Q: What does PET-OMat-S+D3(BJ) (machine-learned potential) give for Ag1 La1 Se2 [P212121, No. 19]?
A: The formation energy per atom is -1.26 eV atom⁻¹.

Q: What does DFT-PBE give for Al3 B1 Ga2 N6 [P3m1, No. 156]?
A: The formation energy per atom is -0.84 eV atom⁻¹.

Q: What does revPBE give for LaAgO3 [R-3c] (started as R3c)?
A: The formation energy per atom is -1.58 eV atom⁻¹.

Q: What does DFT-PBEsol give for ordered Pd2Ge0.5Sn0.5 [P-6m2, No. 187]?
A: The formation energy per atom is -0.47 eV atom⁻¹.

Q: What does rSCAN give for InGa [R-3m] (remark: doubtful: it includes the strain energy of another functional's geometry)?
A: The formation energy per atom is 0.11 eV atom⁻¹.

Q: What does DFT-PBEsol give for Ir3Ge7-type Mo3Sb7?
A: The formation energy per atom is -0.05 eV atom⁻¹.

Task: estimate the DFT (r2SCAN) result for S6 Si1 W6 Zn1 [P-6, No. 174] (remark: doubtful: it includes the strain energy of another functional's geometry).
Answer: formation energy per atom -0.14 eV atom⁻¹

Q: What does SCAN give for Cs1 In1 Mo1 S4 [F-43m, No. 216] (remark: doubtful: it includes the strain energy of another functional's geometry)?
A: The formation energy per atom is -0.55 eV atom⁻¹.

Q: What does WC give for Co1 Ge1 Ni1 Si1 [Pmn21, No. 31] (remark: doubtful: it includes the strain energy of another functional's geometry)?
A: The formation energy per atom is -0.43 eV atom⁻¹.

Q: What does DFT-PBE give for La1 Lu1 Ni2 O6 [Imm2, No. 44] (spin-polarized, FM) (remark: doubtful)?
A: The formation energy per atom is -2.11 eV atom⁻¹.

Q: What does DFT-PBE give for Zr2Co21C6 [Fm-3m]?
A: The formation energy per atom is -0.02 eV atom⁻¹.

Task: estimate the SevenNet-0 (machine-learned potential) result for Cl1 Lu1 P1 Y1 [R3m, No. 160].
Answer: formation energy per atom -1.62 eV atom⁻¹

Task: estimate the MACE-MPA-0+D3(BJ) (machine-learned potential) result for N8 Pb3 Si3 [Pm, No. 6].
Answer: formation energy per atom -0.07 eV atom⁻¹

Q: What does PBE+U give for Ba2 O15 Sr1 V6 [C2, No. 5]?
A: The formation energy per atom is -2.75 eV atom⁻¹.

Q: What does PET-OMAD-S (machine-learned potential) give for Hf1 N2 Ru1 [P-6m2, No. 187]?
A: The formation energy per atom is -0.34 eV atom⁻¹.

Q: What does DFT (LDA) give for O6 Ru1 Ti1 V2 [R3, No. 146] (remark: doubtful: it includes the strain energy of another functional's geometry)?
A: The formation energy per atom is -2.42 eV atom⁻¹.

Q: What does DFT-PBEsol give for α-CsSnI3?
A: The formation energy per atom is -1.11 eV atom⁻¹.

In the lab, GeTe (R3m) shows a formation enthalpy of -7.8 kcal/mol (298 K).
Task: estimate the SevenNet-0 (machine-learned potential) result for beta-GeTe.
Answer: formation energy per atom -0.11 eV atom⁻¹

Q: What does LAK give for O6 Pb2 Sn1 Ti1 [P4/mmm, No. 123]?
A: The formation energy per atom is -2.19 eV atom⁻¹.

Task: estimate the PET-MAD-S 1.6 (machine-learned potential) result for ordered Si0.5Sn0.5 [P63/mmc, No. 194].
Answer: formation energy per atom 0.54 eV atom⁻¹

Q: What does DFT (LDA) give for Hf2 Ir1 Nb1 O8 [Cmm2, No. 35]?
A: The formation energy per atom is -3.00 eV atom⁻¹.

Q: What does DFT (r2SCAN) give for B4 Cr4 Fe1 Mn1 [P4/m, No. 83] (remark: doubtful: it includes the strain energy of another functional's geometry)?
A: The formation energy per atom is -0.30 eV atom⁻¹.

Task: estimate the PET-OMat-S (machine-learned potential) result for Cu1 Hg1 Na1 Te2 [P-4m2, No. 115].
Answer: formation energy per atom -0.20 eV atom⁻¹

Q: What does DFT (LDA) give for ordered Ga1.5Al0.5O3 [R-3, No. 148] (remark: doubtful: it includes the strain energy of another functional's geometry)?
A: The formation energy per atom is -2.52 eV atom⁻¹.